Computed values

Formula & Case & Functional & Remark & Result \\
\hline
Si(111) surface with all other surface sites capped by H & reaction SiHCl3(g) → SiCl3* + H* (dissociative adsorption) at two neighbouring top atoms (bare Si and bare Si), surface cell area 1.15 nm² & HSE06-D3(BJ)//r2SCAN+rVV10 & not checked against measurements & adsorption energy prior to reaction, negative for binding -0.53 eV; E(product) − E(separated reactants) -2.84 eV \\
SiO2(101) surface (α-cristobalite) bearing 4.9 OH/nm² as single silanols & reaction O-SiMe3* + N2O → O-SiMe2(OMe)* + N2 (oxidant's insertion; following O-H* + SiMe3(NMe2) → O-SiMe3* + HNMe2; the grafted Si is bonded to one O of the surface), surface cell area 1.63 nm² & rev-vdW-DF2//r2SCAN+rVV10 & not checked against measurements & adsorption energy prior to reaction, negative for binding -0.24 eV; ΔE_rxn from the separated reactants to the separated products -2.88 eV; energy change from the separated reactants to the separated products, at the energetically preferred site found -2.93 eV; reaction energy ΔE, separated reactants → adsorbed products (before desorption) -3.01 eV; desorption energy of the gaseous product 0.13 eV \\
otherwise H-covered Si(001)-2×1 & reaction H2O(g) → OH* + H* (dissociative adsorption) at the two atoms of one dimer (bare Ge and bare Ge), 2.36 nm² cell & ωB97M-V//r2SCAN+rVV10 & not checked against measurements & adsorption energy prior to reaction, negative for binding -0.68 eV; E(product) − E(separated reactants) -1.57 eV \\
otherwise H-terminated 4H-SiC(000-1) with bilayer steps & reaction GeH4(g) → GeH3* + H* (dissociative adsorption) at two neighbouring atoms of a step's edge (bare Si and bare Si), surface cell area 2.62 nm² & ωB97M-V//r2SCAN+rVV10 & not checked against measurements; a structure isn't fully relaxed; its electronic state is in doubt & adsorption energy prior to reaction, negative for binding -0.27 eV; E(product) − E(separated reactants) -3.60 eV \\
β-Si3N4(0001) with 6.0 NH2 and 6.0 NH per nm² & reaction N-H* + B2H6 → N-B2H5* + H2 (first ligand exchange), 1.50 nm² cell & HSE06-D3(BJ)//r2SCAN+rVV10 & not checked against measurements & adsorption energy prior to reaction, negative for binding -0.35 eV; energy change from the separated reactants to the separated products, at the energetically preferred site found -1.31 eV \\
otherwise clean (10-10)-oriented GaN surface & reaction AlCl3(g) + NH2* → NH(AlCl2)* + HCl(g) (exchange with a surface group; the two bonds swap partners) at a surface Ga atom, with an H-terminated N neighbour, 1.32 nm² supercell & rev-vdW-DF2//r2SCAN+rVV10 & not checked against measurements & adsorption energy prior to reaction, negative for binding -2.82 eV; ΔE_rxn from the separated reactants to the separated products -1.23 eV \\
amorphous HfO2 with 6.7 F per nm² & ligand transfer F* + SOCl2 → Cl* + SOFCl, which hands Cl to a top Hf atom (originally bonded to 5 F and 1 O), 1.19 nm² cell & r2SCAN+rVV10 & not checked against measurements; one patch of a glass that a learned potential made; the surface is metastable, as it has a lower form & pre-reaction adsorption energy, negative for a bound state -0.94 eV; ΔE_rxn (separated reactants → separated products) 0.19 eV; reaction energy before product desorption, relative to the separated reactants -0.10 eV; product desorption energy 0.29 eV \\
bare rutile SnO2(110) & reaction HfCl4 → HfCl3* + Cl* (dissociative adsorption), surface cell area 1.29 nm² & HSE06-D3(BJ)//r2SCAN+rVV10 & not checked against measurements; sensitive to the slab's thickness & adsorption energy prior to reaction, negative for binding -3.45 eV; E(product) − E(separated reactants) -4.44 eV \\